rev-vdW-DF2 gives the surface reaction O₃_ads → O₂_ads + O_ads on Rh(111) with 6.0 × 10¹⁴ cm⁻² of preadsorbed O (in-plane cell area 1.01 nm²) a O-O distance in the transition state (breaking bond) of 1.53 Å, a magnitude of the transition state's imaginary frequency (rigid slab) of 331 cm-1, a net Bader charge on the adsorbate in the transition state of -0.69 e and a zero-point correction to the forward barrier of -0.02 eV.